First-principles data

The (110) surface of Mg4AgIn5 [P4/mmm] (4.5 Å film) was studied in r²SCAN (remark: doubtful), where its electronic density of states near the Fermi level (within about 0.2 eV) equals 0.439 states/eV per atom.
A (110) film of TiPt2Al (about 8 Å thick, with Ga for the outermost Al) was studied in HSE, where its electronic density of states near the Fermi level (within about 0.2 eV) equals 0.428 states/eV per atom, its spin polarization near EF equals 1.47 % and its largest local magnetic moment (spin contribution) equals 1.111 μB.
Within LDA, a 2D sheet of Au2SbF8 [C2/m, no. 12] (1 monolayer) is found to have an electronic density of states near the Fermi level (within about 0.2 eV) of 0.066 states/eV per atom.
Within GGA-PBEsol, the (10-10) surface of Hf3Au2CuAl3 [P-62m] (11.6 Å film) is found to have an electronic density of states near the Fermi level (within about 0.2 eV) of 0.649 states/eV per atom.
Within HISS, SnTi4N2O [P-6m2, no. 187] is found to have an electronic density of states near the Fermi level (within about 0.2 eV) of 0.408 states/eV per atom.
A slab model of the (110) surface of AgAuSc (≈7 Å thick, Ag → Cd substitution at the outermost Ag sites) was studied in GAM, where its electronic density of states near the Fermi level (within about 0.2 eV) equals 0.564 states/eV per atom.
YLa4Se5 [I4/mmm, no. 139] was studied in GGA-PBEsol, where its electronic density of states near the Fermi level (within about 0.2 eV) equals 0.606 states/eV per atom, its G_Hill equals 35.45 GPa, its Hill-averaged Young's modulus equals 92.48 GPa, its single-crystal elastic constant C11 equals 125.8 GPa, its single-crystal elastic constant C12 equals 91.82 GPa and its single-crystal elastic constant C13 equals 18.96 GPa.
The (100) face of Al5Zn2Ba [Immm, no. 71] (10.6-Å-thick slab) was studied in vdW-DF2, where its electronic density of states near the Fermi level (within about 0.2 eV) equals 0.363 states/eV per atom.
A (010) film of Fe2Zr3Si4 (about 8 Å thick (on the ordered crystal's own axes), with Cu for the outermost Fe) was studied in GGA-PBEsol, where its electronic density of states near the Fermi level (within about 0.2 eV) equals 0.542 states/eV per atom.
Al2Sc2La [P4/mbm, no. 127] was studied in HSE, where its electronic density of states near the Fermi level (within about 0.2 eV) equals 0.594 states/eV per atom.
The (100) face of GaIn2Mg5 [I4/mmm, no. 139] (8.9-Å-thick slab) was studied in GGA-PBEsol (remark: doubtful), where its electronic density of states near the Fermi level (within about 0.2 eV) equals 0.435 states/eV per atom.
The (110) face of In2ZnLa3 [P4/mmm, no. 123] (10.6-Å-thick slab) was studied in r²SCAN+SOC, where its electronic density of states near the Fermi level (within about 0.2 eV) equals 0.744 states/eV per atom.
Within r²SCAN, CuSrGe [P-6m2, no. 187] is found to have an electronic density of states near the Fermi level (within about 0.2 eV) of 0.564 states/eV per atom and a mean Fermi velocity ⟨vF⟩ of 5.137 10⁵ m/s.
A (100) film of CaPd4In2 (about 12 Å thick (on the ordered crystal's own axes), with Sr for the outermost Ca) was studied in HSE, where its electronic density of states near the Fermi level (within about 0.2 eV) equals 0.299 states/eV per atom.
The (110) face of PtRh2Ir [P4/mmm, no. 123] (9.6-Å-thick slab) was studied in HSEsol+SOC, where its electronic density of states near the Fermi level (within about 0.2 eV) equals 0.869 states/eV per atom.
Within r²SCAN+rVV10, the (11-20) face of cobalt aluminide [P3m1, no. 156] (8.0-Å-thick slab) is found to have an electronic density of states near the Fermi level (within about 0.2 eV) of 0.553 states/eV per atom, a spin polarization near EF of -32.57 % and a largest local magnetic moment (spin contribution) of 1.849 μB.
The (110) face of GaCoGe [F-43m, no. 216] (5.9-Å-thick slab) was studied in HSE (remark: doubtful), where its electronic density of states near the Fermi level (within about 0.2 eV) equals 0.417 states/eV per atom.
The (001) face of NbTa4C4 [I4/m, no. 87] (8.9-Å-thick slab) was studied in HSE (remark: doubtful), where its electronic density of states near the Fermi level (within about 0.2 eV) equals 0.297 states/eV per atom.
The (101) face of InPt2Sc3 [P4/mmm, no. 123] (9.4-Å-thick slab) was studied in HSE, where its electronic density of states near the Fermi level (within about 0.2 eV) equals 0.441 states/eV per atom.
The (001) face of θ-Ga2Cu (5.8-Å-thick slab) was studied in WC, where its electronic density of states near the Fermi level (within about 0.2 eV) equals 0.490 states/eV per atom.
Within LDA, SrAu2ZnSn [I-4m2] is found to have an electronic density of states near the Fermi level (within about 0.2 eV) of 0.499 states/eV per atom.
The (100) face of InPd3 [Pmmn, no. 59] (6.9-Å-thick slab) was studied in HSE, where its electronic density of states near the Fermi level (within about 0.2 eV) equals 0.316 states/eV per atom.
The (100) face of marcasite-type nickel diselenide (9.7-Å-thick slab) was studied in r²SCAN+rVV10, where its electronic density of states near the Fermi level (within about 0.2 eV) equals 0.726 states/eV per atom.
Within WC, the (010) face of aluminum antimonide [Cm, no. 8] (6.4-Å-thick slab) (remark: doubtful) is found to have an electronic density of states near the Fermi level (within about 0.2 eV) of 0.250 states/eV per atom.
Within TASK, ordered Hf0.8Zr0.2C [I4/m, no. 87] is found to have an electronic density of states near the Fermi level (within about 0.2 eV) of 0.101 states/eV per atom.
Within r²SCAN, a slab model of the (110) surface of Al2Co3Mg (thickness: approx. 8 Å) (remark: doubtful: the cells may be in different spin or electronic states, so their differences needn't come from the stated change) is found to have an electronic density of states near the Fermi level (within about 0.2 eV) of 0.438 states/eV per atom, a spin polarization near EF of -16.45 % and a largest local magnetic moment (spin contribution) of 1.539 μB.
The (001) face of AlCuNi [Cmcm, no. 63] (5.7-Å-thick slab) was studied in GGA-PBEsol (remark: doubtful), where its electronic density of states near the Fermi level (within about 0.2 eV) equals 0.444 states/eV per atom.
Within GGA-PBEsol, Sn2NiPd [P-3m1, no. 164] is found to have an electronic density of states near the Fermi level (within about 0.2 eV) of 0.494 states/eV per atom and a mean Fermi velocity ⟨vF⟩ of 7.409 10⁵ m/s.
Within r²SCAN, the (10-11) face of RuKO3 [R-3m, no. 166] (4.5-Å-thick slab) is found to have an electronic density of states near the Fermi level (within about 0.2 eV) of 0.769 states/eV per atom.
The (001) face of In2IrO6 [Pnnm, no. 58] (13.1-Å-thick slab) was studied in HSE, where its electronic density of states near the Fermi level (within about 0.2 eV) equals 0.174 states/eV per atom.
The (100) face of Nb2Hf2CN2 [Imm2, no. 44] (8.8-Å-thick slab) was studied in HSE03, where its electronic density of states near the Fermi level (within about 0.2 eV) equals 0.347 states/eV per atom.
Within LDA, a 2D sheet of PbLu2Cl2 [R-3m, no. 166] (N = 2 layers) is found to have an electronic density of states near the Fermi level (within about 0.2 eV) of 0.209 states/eV per atom.